Calculated properties

[PBEsol on rescaled r2SCAN geometries] TiSi2 (Fddd), free-standing 0.87 nm thick (111) film, with a the shortest axis and c the longest, 14 atomic layers, both faces Si-terminated and cut 0.28 Å above the next Si layer, with 4.4 Cl atoms/nm² adsorbed in an ordered layer on the top face, 300 K, current along [1-10] (remark: not checked against measurements; for the clean film: partly reconstructed from the ideal cut): ratio to the clean film's ballistic conductance (along the same crystal direction) = 0.869
[PBEsol on rescaled r2SCAN geometries] Rh (Fm-3m), isolated 3.08 nm thick (111) slab, 14 atomic planes, ordered array of 8 O adatoms per nm² on the upper surface, at 300 K, current flow in the [1-21] direction (remark: not checked against measurements; for the clean film: functionals differ widely on its moments): ratio to the clean film's ballistic conductance (along the same crystal direction) = 0.871